At the PBE level, Cd2ZnS2Se (P3m1) (+2.4% uniaxial strain along [11-20]) shows an energy relative to the unstrained cell of 2.246 meV/atom and a uniaxial stress, positive in tension of 1.281 GPa.
At the Stillinger-Weber (force field) level, ordered ZnS0.5Se0.5 (No. 156) (-1.5% strain applied along the [11-20] axis) shows an energy relative to the unstrained cell of 1.280 meV/atom and a uniaxial stress, positive in tension of -1.286 GPa.
At the PBEsol level, the magnesium bismuth titanium oxide MgBi2TiO6 (No. 148) (under biaxial strain of -1.5% in the (0001) plane) shows an energy relative to the unstrained cell of 5.249 meV/atom and a mean in-plane stress, positive in tension of -4.340 GPa.
At the LDA level, Ge4S2Se3Sn (No. 160) (under biaxial strain of +2% in the (10-10) plane, other dimensions fixed) shows an energy relative to the unstrained cell of 5.967 meV/atom and a mean in-plane stress, positive in tension of 2.262 GPa.
According to PET-OMat-S+D3(BJ) (machine-learned potential), ordered In0.5Ga0.5Sb (No. 156) (under biaxial strain of +2% in the (0001) plane, other dimensions fixed) has an energy relative to the unstrained cell of 7.917 meV/atom and a mean in-plane stress, positive in tension of 1.916 GPa.
At the PBE level, the titanium oxide TiO2 (No. 152) (+1% strain applied along the [0001] axis) shows an energy relative to the unstrained cell of 0.268 meV/atom and a uniaxial stress, positive in tension of 0.462 GPa.
According to MACE-MPA-0 (machine-learned potential), the magnesium cadmium zinc oxide MgCdZn2O4 (No. 156) (under biaxial strain of +1% in the (11-20) plane) has an energy relative to the unstrained cell of 1.348 meV/atom and a mean in-plane stress, positive in tension of 1.627 GPa.
According to SevenNet-l3i5 (machine-learned potential), the Co-Pt-Ni compound CoPt3Ni2 (No. 12) (under biaxial strain of +1.5% in the (001) plane) has an energy relative to the unstrained cell of 3.997 meV/atom and a mean in-plane stress, positive in tension of 3.032 GPa.
At the PBE+D3(BJ) level, MoSe7TeW3 (No. 6) (under biaxial strain of +3% in the (001) plane, other dimensions fixed) shows an energy relative to the unstrained cell of 25.26 meV/atom and a mean in-plane stress, positive in tension of 5.808 GPa.
According to PBE+D3(BJ), the hafnium platinum sulfide HfPtS4 (No. 10) (under biaxial strain of +2% in the (100) plane) has an energy relative to the unstrained cell of 6.730 meV/atom and a mean in-plane stress, positive in tension of 2.787 GPa.
According to PBEsol, the scandium zinc aluminum oxide ScZnAlO4 (No. 160) (under biaxial strain of -1% in the (0001) plane) has an energy relative to the unstrained cell of 2.131 meV/atom and a mean in-plane stress, positive in tension of -3.258 GPa.
At the SevenNet-l3i5 (machine-learned potential) level, the nickel aluminum germanide Ni9Al2Ge (No. 123) (under biaxial strain of +1.5% in the (100) plane) shows an energy relative to the unstrained cell of 3.003 meV/atom and a mean in-plane stress, positive in tension of 2.745 GPa.
At the PET-OMAD-S (machine-learned potential) level, YZnPO (R-3m) (-1.6% biaxial strain in the (10-10) plane) shows an energy relative to the unstrained cell of 5.143 meV/atom and a mean in-plane stress, positive in tension of -3.302 GPa.
At the rigid-ion Morse (force field) level, the magnesium zinc oxide MgZn6O7 (No. 12) (-2.4% strain applied along the [010] axis) shows an energy relative to the unstrained cell of 4.970 meV/atom and a uniaxial stress, positive in tension of -7.407 GPa.
According to PBEsol, a free-standing 2D crystal of BiSbSe2Te (+4% uniaxial strain along the shortest lattice vector, other dimensions fixed) has an energy relative to the unstrained cell of 8.805 meV/atom and a uniaxial stress, positive in tension of 2.307 N/m.
At the PET-MAD-S 1.6 (machine-learned potential) level, the indium gallium aluminum selenide InGa2AlSe6 (No. 146) (under biaxial strain of +2.4% in the (0001) plane) shows an energy relative to the unstrained cell of 11.16 meV/atom and a mean in-plane stress, positive in tension of 3.223 GPa.
At the MACE-MPA-0 (machine-learned potential) level, a free-standing 2D crystal of tantalum molybdenum oxide TaMoO4 (strained +1.5% along both in-plane axes) shows an energy relative to the unstrained cell of 8.455 meV/atom and a mean in-plane stress, positive in tension of 3.403 N/m.
At the MACE-MPA-0 (machine-learned potential) level, NiPd3Ge4 (Pm) (+2.4% biaxial strain in the (001) plane) shows an energy relative to the unstrained cell of 7.667 meV/atom and a mean in-plane stress, positive in tension of 3.134 GPa.
At the PBE level, a free-standing 2D crystal of titanium tin selenide TiSnSe4 (strained +1.5% along both in-plane axes) shows an energy relative to the unstrained cell of 3.807 meV/atom and a mean in-plane stress, positive in tension of 1.010 N/m.
At the MACE-MPA-0+D3(BJ) (machine-learned potential) level, a free-standing 2D crystal of ordered W0.5Mo0.5S2 (strained -1% along both in-plane axes) shows an energy relative to the unstrained cell of 3.724 meV/atom and a mean in-plane stress, positive in tension of -2.096 N/m.
According to PET-OMat-S (machine-learned potential), the Ba-Cu-Ga compound BaCu3Ga4 (No. 123) (under biaxial strain of +1.5% in the (001) plane, other dimensions fixed) has an energy relative to the unstrained cell of 3.142 meV/atom and a mean in-plane stress, positive in tension of 1.674 GPa.
According to PET-MAD-S 1.6 (machine-learned potential), the tantalum tungsten molybdenum nitride Ta2W2MoN5 (No. 156) (under biaxial strain of +2.4% in the (0001) plane) has an energy relative to the unstrained cell of 21.43 meV/atom and a mean in-plane stress, positive in tension of 13.57 GPa.
At the LDA level, a free-standing 2D crystal of AsGaSe2Te (strained +4.5% along both in-plane axes) shows an energy relative to the unstrained cell of 31.71 meV/atom and a mean in-plane stress, positive in tension of 4.163 N/m.
According to PBE+D3, ordered GeS1.75Se0.25 (No. 156) (under biaxial strain of +3% in the (0001) plane) has an energy relative to the unstrained cell of 16.91 meV/atom and a mean in-plane stress, positive in tension of 4.391 GPa.
At the PET-MAD-S 1.6 (machine-learned potential) level, the yttrium aluminum oxide Y3AlO6 (No. 146) (-3.6% strain applied along the [11-20] axis) shows an energy relative to the unstrained cell of 10.16 meV/atom and a uniaxial stress, positive in tension of -6.737 GPa.
At the MEAM (force field) level, MnFe2Ni3 (Pmma) (+1.5% uniaxial strain along [001]) shows an energy relative to the unstrained cell of 1.503 meV/atom and a uniaxial stress, positive in tension of 2.780 GPa.
At the PBE level, a free-standing 2D crystal of ordered GaSe0.5S0.5 (strained +1% along both in-plane axes) shows an energy relative to the unstrained cell of 1.281 meV/atom and a mean in-plane stress, positive in tension of 0.844 N/m.
At the PET-OMAD-S (machine-learned potential) level, Pt10PbSnSi2 (Pmmm) (+3.6% shear strain between [100] and [010]) shows an energy relative to the unstrained cell of 3.383 meV/atom and a shear stress of 1.921 GPa.
At the MACE-MPA-0 (machine-learned potential) level, ordered Sn0.25Ge0.625Si0.125 (No. 160) (under biaxial strain of -3% in the (0001) plane, other dimensions fixed) shows an energy relative to the unstrained cell of 20.31 meV/atom and a mean in-plane stress, positive in tension of -4.532 GPa.
At the PET-OMat-S (machine-learned potential) level, BiGeSbTe4 (No. 12) (under biaxial strain of -1% in the (001) plane) shows an energy relative to the unstrained cell of 0.908 meV/atom and a mean in-plane stress, positive in tension of -0.465 GPa.
At the PET-OMat-S (machine-learned potential) level, the Ni-Al compound Ni3Al2 (No. 123) (under biaxial strain of +2.25% in the (001) plane) shows an energy relative to the unstrained cell of 4.516 meV/atom and a mean in-plane stress, positive in tension of 3.029 GPa.
At the MACE-MPA-0 (machine-learned potential) level, the Co-Pd compound CoPd (No. 166) (-0.5% strain applied along the [0001] axis) shows an energy relative to the unstrained cell of 0.329 meV/atom and a uniaxial stress, positive in tension of -1.555 GPa.